rev-vdW-DF2 predicts that H2O/γ-TiAl(110) (Al-terminated) (remark: this method missed its lab check) has an adsorption energy (negative if bound) of -0.54 eV.